Calculated properties

AgAu<sub>2</sub>Sn [Pmm2] / DFT-PBEsol / density: 14.04 g/cm³ / mean distance to the nearest neighbour: 2.900 Å / lattice constant a: 4.860 Å / lattice constant b: 5.835 Å / lattice constant c: 5.177 Å / mean distance from the Au site to its 12 nearest neighbours: 2.961 Å